First-principles data

With r²SCAN, we obtain for Ge at the Σ3 (111)[1-10] symmetric tilt grain boundary in bcc Mo (one solute atom per 0.69 nm²) (remark: not checked against measurements) an E(solute at its most stable site on either fracture surface) − E(solute on a substitutional site in bulk Mo) of -1.85 eV.